Calculated properties

- hexagonal CuIn (space group No. 194), at 10 GPa: r²SCAN (remark: without LO-TO splitting) highest zone-center phonon frequency 292 cm-1
- cubic GaCuPdIr (space group No. 216), +2% (001) biaxial strain, out-of-plane dimension fixed: rev-vdW-DF2 (remark: without LO-TO splitting) highest zone-center phonon frequency 188 cm-1